{"formula": "KSrMnBr5", "sg": "C2/c", "xc": "r2SCAN + SOC", "magnetocrystalline anisotropy coefficient [MJ/m³]": 0.043, "magnetocrystalline anisotropy (MCA) [meV per magnetic atom]": 0.078, "magnetic anisotropy field HK [T]": 0.54, "magnetic hardness parameter": 1.15, "BH_max limit [kJ/m³]": 8, "total spin magnetisation (μ₀M_spin) [T]": 0.20}
{"formula": "orthorhombic Mo2CoPt", "sg": "Pmmm, orthorhombic", "xc": "r2SCAN + SOC", "magnetocrystalline anisotropy coefficient [MJ/m³]": 0.80, "magnetocrystalline anisotropy (MCA) [meV per magnetic atom]": 0.28}